Crystal & System & Functional & Remark & Result \\
\hline
single-layer HfSe$_2$ stacked on polar single-layer In$_2$Te$_3$ with the α-In$_2$Se$_3$ structure & 2×2 overlayer on a (√3×√3)R30° polar substrate strained to fit, octahedral side up, substrate P↓ (away from HfSe$_2$) & rev-vdW-DF2 with spin-orbit coupling & not checked against measurements & valence band offset (HfSe2's edge minus the polar layer's) 0.037 eV; valence band edge of HfSe2 relative to the vacuum below the polar layer -4.568 eV; conduction band offset (HfSe2's edge minus the polar layer's) -0.141 eV; conduction band edge of HfSe2 relative to the vacuum below the polar layer -4.275 eV \\
monolayer SnS$_2$ supported by a polar CuGaP$_2$Se$_6$ monolayer & √3×√3 overlayer rotated by 30° on a 1×1 polar layer strained to match it, the polar layer's out-of-plane polarization pointing away from SnS$_2$, which sits on the face lacking Cu & rev-vdW-DF2 & not checked against measurements & valence band offset (SnS2's edge minus the polar layer's) -0.882 eV; valence band edge of SnS2 relative to the vacuum below the polar layer -6.461 eV; conduction band offset (SnS2's edge minus the polar layer's) -0.073 eV; conduction band edge of SnS2 relative to the vacuum below the polar layer -4.918 eV \\